Within DD-RSH-CAM, a Ga-for-Cd substitution (Ga_Cd) in ordered Mg0.75Cd0.25Te (#215) (ordered alloy) (remark: spin-orbit coupling matters here, and is left out; a charge may not be stable; this method missed its lab check) is found to have a (+/0) donor level above the valence band of 2.50 eV, a (+/0) donor level below the conduction band of 0.86 eV, a (0/−) acceptor level above the valence band of 2.52 eV and a (0/−) acceptor level below the conduction band of 0.84 eV.
Within CCSD(T)//ωB97X-D3(BJ), the gas-phase dissociation MgPhCl → MgPh + Cl (remark: not checked against measurements) is found to have a bond dissociation energy D_0 of 4.87 eV.
the gas-phase dissociative electron attachment e⁻ + CoCp(C2Me2) → Co(C2Me2) + Cp⁻ (C2Me2: 2-butyne) was studied in B2GP-PLYP-D3(BJ)//ωB97X-D3(BJ) (remark: not checked against measurements; a ground state's spin is unsure; spin-contaminated), where its 0 K thermochemical limit for the reaction equals 1.98 eV.
Within PBEsol, the band of the antisymmetric Hf-O stretch of O bonded to three Hf (mixed with the skeletal bend at Hf bonded to six O; skeletal bend at Hf bonded to seven O; the higher in wavenumber of 2 such; one mode per cell) at the reacting site before the step O-H* + O-HfCl3* → (O)2HfCl2* + HCl (earlier: HfCl4 binds at O-H and loses Cl as HCl; one surface proton had also moved) on hydroxylated m-HfO2(001) with 7.6 bridging OH/nm² (cell area 1.1 nm²) (remark: such values missed their lab check in r2SCAN+rVV10) is found to have a band position (harmonic approximation) of 626 cm⁻¹.
Within LAK ΔSCF on r2SCAN geometries, a Ga atom (with a share of the trapped electrons; neighbours O at 1.88, 1.94, 1.96 and 2.11 Å; nearest metal Ga at 2.56 Å; 1.87 Å from the defect) at an O vacancy holding one H (charge -1; as H on metal; the missing O was bonded to 3 Ga; nearest metals Ga at 1.5 Å, Ga at 1.9 Å, Ga at 2.0 Å, Zn at 2.5 Å and Zn at 3.4 Å) in amorphous Ga-Zn mixed oxide with a molar Ga-to-Zn ratio of 1:2 (remark: not checked against measurements; a learned potential made the glass; it may ionize in a larger cell; metals trap two of the electrons, and in HSE06 such forms are almost never as stable as charge +1; without the cell's charged background, about 0.2 eV higher per unit of positive charge) is found to have a gallium 2p core-level binding energy minus its mean value in the film without defects of -0.88 eV.
Within r2SCAN on HSE06 geometries, an Y-for-Zr substitution next to a W-for-Hf substitution (Y_Zr–W_Hf) in ordered Hf0.5Zr0.5O2 (#7) (polar orthorhombic phase, Hf and Zr in alternate (001) planes, charge -1, spin 1, about C1 symmetry, nucleus: O with 1 W at 2.08 Å, 2 Zr at 2.14 to 2.25 Å and 1 Hf at 2.26 Å, 2.08 Å from the atom with the most spin) is found to have an oxygen-17 quadrupole coupling constant (QCC) of -2.63 MHz and a Voronoi spin population of the atom of 0.064 electrons.
A Hf-for-Si substitution next to a F-for-O substitution (Hf_Si–F_O) in low quartz (silicon(IV) oxide) (charge 0, spin 1/2, about C1 symmetry, nucleus: F with 1 Hf at 1.99 Å and 1 Si at 2.18 Å, part of the defect, 2.18 Å from the atom with the most spin) was studied in HSE06 (remark: this charge is never the stable one; in a test radical the isotropic part was over 25% off the all-electron value), where its ¹⁹F isotropic hyperfine interaction A_iso equals 527 MHz and its anisotropic ¹⁹F hyperfine constant b (A∥ = a + 2b) equals 203 MHz.
A C atom (in C8H19N2Ta; bonded to 2 H, N and C; C-N 1.47 Å, C-C 1.52 Å) of the adsorbed product of the step O-H* + O-Ta(NtBu)(NEt2)2* → (O)2Ta(NtBu)(NEt2)* + HNEt2 (earlier: Ta(NtBu)(NEt2)3 binds at O-H and loses NEt2 as HNEt2) on a-Ta2O5 with OH coverage of 4.7 nm⁻² (surface coverage 0.79 nm⁻²) was studied in HSE06 ΔSCF on r2SCAN+rVV10 geometries (remark: not checked against measurements; one small patch, and a learned potential made the glass; the surface is metastable, as it has a lower form; the product may have lower forms), where its core-level C 1s binding-energy shift (relative to C bonded to 2 H, N and C in gaseous Ta(NtBu)(NEt2)3, a mean over 6 such atoms) equals -0.77 eV.
A Si-for-Ga substitution next to an O-for-As substitution (Si_Ga–O_As) in gallium monoarsenide (lowest-energy configuration for each charge state) was studied in HSE06, where its ΔE_f (q = +2, E_F = E_VBM) at a hydrostatic volume change ΔV/V_0 = -1.5% equals -15 meV, its ΔE_f (q = +2, E_F = E_VBM) at a hydrostatic volume change ΔV/V_0 = +1.5% equals 8 meV, its formation energy shift for q = +2 at E_F = E_V under -2% in-plane biaxial strain on (001), energetically preferred orientation equals -22 meV, its formation energy shift for q = +2 at E_F = E_V under +2% in-plane biaxial strain on (001), energetically preferred orientation equals 197 meV, its change in defect formation energy at -1% strain under uniaxial stress along [110] for charge state +2, most favorable orientation, Fermi level at the VBM equals 27 meV and its change in defect formation energy at +1% strain under uniaxial stress along [110] for charge state +2, most favorable orientation, Fermi level at the VBM equals 39 meV.
a substitutional chlorine impurity (Cl_O) in amorphous In-Ga-Zn-O of composition In:Ga:Zn = 2:1:1 (O site, originally CN = 3 with r(O–In) = 2.02, 2.06, 2.12 Å) was studied in HISS (remark: a learned potential made the glass; not checked against measurements; one site in one model), where its V_O filling energy per ½Cl2 (charge 0 vacant, +1 occupied, ε_F at the CBM, negative if energy is released) equals -0.84 eV.
Within PBE0-D3(BJ) on r2SCAN+rVV10 geometries, one triplet O2 molecule in vitreous GeSe2 (lowest-energy site in one cell, centered 3.61 Å from the nearest atom of the pristine glass, shortest contact O–Se 3.49 Å) (remark: not checked against measurements; a learned potential made the glass; the search can miss sites where the gas takes an electron or reacts) is found to have a solution energy (relative to the free gas, negative if bound) of -0.19 eV.
the scission of the Si-N bond of Si(OH)3-NH2 (a Si3N4 model cluster) by OH⁻ in aqueous solution (associative pathway, 6 additional explicit waters, etchant concentration 1 mol/L) was studied in ωB97M-V/C-PCM//B3LYP-D4 (remark: this method missed its lab check; ωB97M-V's Si-N barriers are far below those from measured etch rates), where its activation free energy at 25 °C (largest rise from the reactants or any earlier minimum) equals 56.5 kJ/mol and its log10 of the Eyring rate constant per bond (s⁻¹) at 25 °C and 1 M etchant equals 2.9.
Within PBEsol, antimony diffusing through bulk rhodium (remark: the same calculation in r2SCAN missed its lab check) is found to have a migration energy of the Sb–vacancy pair on Rh sites of 2.10 eV.
Within r²SCAN, a free-standing 1.75 nm thick (0001) film of MoP (P-6m2) (11 atomic layers, both faces P-terminated, 300 K, current along [11-20], by projection on atomic spheres) is found to have a layer-resolved ballistic conductance fraction (layer 5 from the top, P plane) of 0.5 %.
Within HSE06, a C interstitial next to a Ga-for-Si substitution (C_i–Ga_Si) in 4H-carborundum (4H polytype, charge 0, spin 1/2, on the quasi-cubic site of Si, about Cs symmetry, nucleus: Si with 5 C at 1.84 to 1.98 Å, 1.97 Å from the atom with the most spin) is found to have a Voronoi spin population of the atom of 0.046 electrons, a s-orbital spin population in the atom's PAW sphere of -0.004 electrons, a local p-channel spin population (PAW-sphere projection) of -0.007 electrons and a d-orbital spin population in the atom's PAW sphere of 0.032 electrons.
Within TASK on r2SCAN geometries, c-Ge (Fd-3m) containing 1.4×10²¹ Cd atoms per cm³ on lattice sites (3.12 at.%) (periodically doped with neutral impurities, r2SCAN cell parameters from before doping, excluding SOC, CB edge read at the L point) (remark: not checked against measurements) is found to have an undoped-host Γ-valley offset E_Γ − E_c of -0.077 eV, a change in Γ-valley energy upon doping, measured from the conduction band edge of 0.022 eV, a Δ-valley energy at 0.81 Γ–X relative to the CBM (undoped) of 0.439 eV and a shift in CB valley position relative to E_C after doping, at 0.81 of the distance from the zone center to X of -0.011 eV.